Calculated properties

bare wurtzite ZnO(10-10), surface Zn atom (bonded to 3 O, and to F of the adsorbate; level with the adsorbate-free surface's top heavy atom) beside reacted ClF3 (split into ClF2 (on O and Zn) and F (on Zn)), coverage 0.75 per nm² by HSE06 ΔSCF on r²SCAN+rVV10 geometries (remark: its lab check passed, but had no case like this; other products may be lower) → core-level Zn 2p3/2 binding-energy shift (relative to the substrate's own line) 0.18 eV